First-principles data

Calculations on a Te interstitial in 2H-molybdenum(IV) telluride (space group P6₃/mmc) (Δμ at the growth limit of lowest defect ΔHf) with r²SCAN+rVV10 with HSE06 band edges (remark: further charges may be stable) yield a formation energy at the VBM for charge state 0 of 4.03 eV, a formation energy at the VBM for charge state -1 of 5.37 eV and a formation energy at the VBM for charge state -2 of 6.46 eV.
Calculations on an interstitial H atom in ordered Hf₀.₇₅Zr₀.₂₅O₂ (space group P1) (Δμ at the growth limit of lowest defect ΔHf) with r²SCAN with HSE06 band edges yield a formation energy at the VBM for charge state +1 of -1.78 eV and a formation energy at the VBM for charge state -1 of 5.94 eV.
Calculations on intermetallic TiCuIn(110) surface (space group Cmcm) (outermost layer In, subsurface Cu) with r²SCAN yield a perpendicular relaxation of the outermost indium atoms away from the slab's central plane of -0.08 Å.
With r²SCAN with HSE06 band edges, we obtain for substitutional Cl on the O site in AlVO₄ (aluminium orthovanadate) (space group P1̄) (Wyckoff 2i, x = 0.48, y = 0.38, z = 0.29, growth conditions giving the defect its lowest formation energy) (remark: further charges may be stable) a midgap formation energy of 1.15 eV.
Calculations on Rb₅GeP₃(001) surface (space group Pnma) (outermost layer Rb, subsurface P) with r²SCAN+rVV10 yield a mean of the two principal surface stresses (tension positive) of 0.4 N/m.
Calculations on a dilute Au solute in Ta3B2 (space group P4/mbm) with r²SCAN (remark: it replaces Ta; with a chemical potential of -0.17 eV for the replaced atom) yield a solution energy E_sol (elemental solute reference) of 1.70 eV.
With r²SCAN+rVV10, we obtain for the (100) surface of BaPtAs (space group P213) (ending in As over Ba) a γ_surf of 0.92 J/m^2.
With r²SCAN, we obtain for intermetallic La₄ZnIn₃(110) surface (space group P4/mmm) (outermost layer La₄ZnIn₃, subsurface La₄ZnIn₃) a γ_surf of 0.80 J/m^2.